Calculated properties

1. α-cristobalite SiO2(101) with 4.9 single silanols per nm², etch step (*O)2SiF2 + CH3F(g) → (*O)SiF3 + *OCH3 (CH3F breaking the Si-O back bond; once the site has reacted with 1 HF), 1.63 nm² cell: r²SCAN+rVV10 Δμ<sub>⊥</sub> per cell (initial surface → adsorbed products, outward positive) 0.32 e Å
2. OH-terminated amorphous InGaZnO<sub>4</sub> (6.9 OH nm⁻²), C atom (in C2H5Zn; bonded to 3 H and C) of the adsorbed product of the step O-H* + ZnEt2 → O-ZnEt* + C2H6, coverage 0.86 per nm²: r²SCAN ΔSCF on r²SCAN+rVV10 geometries (remark: its lab check passed, but had no case like this; one small patch, and a learned potential made the glass; the surface is metastable, as it has a lower form; the product may have lower forms) C 1s binding energy (referenced to the vacuum level of the adsorbate-free surface, calibrated to one measured line) 289.40 eV
3. monoclinic HfO<sub>2</sub> in P2<sub>1</sub>/c, gold interstitial (Au<sub>i</sub>), charge +2, spin 1/2, about Ci symmetry, nucleus: Hf with 7 O at 2.02 to 2.26 Å and 1 Au at 2.61 Å, 2.61 Å from the atom with the most spin, mean of 2 alike: PBEsol on HSE06 geometries (remark: this charge is never the stable one) site spin magnetisation (Voronoi-cell integration) -0.005 electrons
4. bare Ru(0001), tetrakis(dimethylamido)hafnium adsorbed on a full inhibitor layer of thiophene (bound by thiophene → C4H4S*; 2.5 per nm²), 1.57 nm² cell: optB88-vdW//r²SCAN+rVV10 (remark: not checked against measurements) adsorption energy for molecular (undissociated) adsorption, negative if favourable -1.09 eV